Within DFT (r2SCAN), an In atom (bonded to 5 O at 2.06 to 2.23 Å) in InGaZnO4 (amorphous, quench rate = 270 K/ps) (defect-free, melt-quenched sample 5) (remark: such values missed their lab check, which had only other elements; a learned potential made the glass) is found to have a quadrupole coupling C_Q of ¹¹⁵In of 367 MHz and a field-gradient asymmetry η of 0.84.